Calculated properties

B solute at the bcc Mo Σ3 (110) twist boundary, interstitial, 2.37 solute atoms/nm² by r2SCAN -> minimum B-Mo distance 2.07 Å, Bader charge on the boron solute -1.12 e, extra boundary-normal displacement of the grains compared with the clean boundary (positive = expansion) 0.15 Å